With PBEsol with spin–orbit coupling, we obtain for YPt$_5$Sb in P4/mmm a plasma energy of 2.3 eV, a root mean square Fermi speed of 0.56 ×10⁶ m/s, a coupling weighted logarithmic mean phonon energy of 9.5 meV, a coupling weighted root mean square phonon energy of 12 meV, a lambda times mean square phonon energy of 14 meV² and a phonon energy below which half of lambda lies of 10 meV.